Calculated properties

r2SCAN meta-GGA predicts that CuAgSr₂O₄ [P4/mmm] (at T = 300 K) (remark: metallic, and in good metals electrons carry most of the heat; the lattice part leaves out scattering by electrons, so may be too high) has an a-axis lattice thermal conductivity of 5.3 W/m-K, a lattice thermal conductivity κl in the b direction of 5.3 W/m-K and a c-axis lattice thermal conductivity of 4.3 W/m-K. r2SCAN meta-GGA predicts that LaBaSi₄N₇ [P6₃mc] (at T = 300 K) has a κph of 3.5 W/m-K, a lattice thermal conductivity κ_pure of isotopically pure material of 3.6 W/m-K, a lattice thermal conductivity at a grain size of 100 nm of 2.5 W/m-K, a lattice thermal diffusivity αL of 1.7 mm²/s, a constant-volume heat capacity of 2.10 MJ/(m³ K) and a heat-capacity-weighted relative anharmonic linewidth (% of phonon frequency) of 2.1. r2SCAN meta-GGA gives ordered Ge₀.₇₅Si₀.₂₅O₂ [P3₂21] (at T = 300 K) a κph of 5.3 W/m-K, a lattice thermal conductivity κ_pure of isotopically pure material of 5.4 W/m-K, a lattice thermal conductivity at a grain size of 100 nm of 3.4 W/m-K, a lattice thermal diffusivity αL of 2.5 mm²/s, a constant-volume heat capacity of 2.09 MJ/(m³ K) and a heat-capacity-weighted relative anharmonic linewidth (% of phonon frequency) of 1.6. r2SCAN meta-GGA predicts that AlRhZrMg [F4̄3m] (at T = 300 K) has a κph of 7.6 W/m-K, a lattice thermal conductivity κ_pure of isotopically pure material of 7.7 W/m-K, a lattice thermal conductivity at a grain size of 100 nm of 5.4 W/m-K, a lattice thermal diffusivity αL of 3.4 mm²/s, a constant-volume heat capacity of 2.26 MJ/(m³ K) and a heat-capacity-weighted relative anharmonic linewidth (% of phonon frequency) of 1.0. r2SCAN+U gives hematite (Fe₂O₃) (at T = 600 K) a κph of 6.7 W/m-K, a lattice thermal conductivity κ_pure of isotopically pure material of 6.7 W/m-K, a lattice thermal conductivity at a grain size of 100 nm of 4.9 W/m-K, a lattice thermal diffusivity αL of 1.8 mm²/s, a constant-volume heat capacity of 3.80 MJ/(m³ K) and a heat-capacity-weighted relative anharmonic linewidth (% of phonon frequency) of 4.2. r2SCAN meta-GGA predicts that PtLi₂O₃ [C2/m] (at T = 300 K) has a κph of 4.3 W/m-K, a lattice thermal conductivity κ_pure of isotopically pure material of 4.3 W/m-K, a lattice thermal conductivity at a grain size of 100 nm of 3.2 W/m-K, a lattice thermal diffusivity αL of 1.3 mm²/s, a constant-volume heat capacity of 3.41 MJ/(m³ K) and a heat-capacity-weighted relative anharmonic linewidth (% of phonon frequency) of 5.1. r2SCAN+U predicts that orthorhombic FeNdO₃ (at T = 300 K) has a κph of 6.1 W/m-K, a lattice thermal conductivity κ_pure of isotopically pure material of 6.1 W/m-K, a lattice thermal conductivity at a grain size of 100 nm of 3.8 W/m-K, a lattice thermal diffusivity αL of 2.2 mm²/s, a constant-volume heat capacity of 2.80 MJ/(m³ K) and a heat-capacity-weighted relative anharmonic linewidth (% of phonon frequency) of 2.5. r2SCAN+U predicts that Ni₃Cs₄F₁₀ [Cmce] (at T = 300 K) has an a-axis lattice thermal conductivity of 1.2 W/m-K, a lattice thermal conductivity κl in the b direction of 0.70 W/m-K and a c-axis lattice thermal conductivity of 1.1 W/m-K.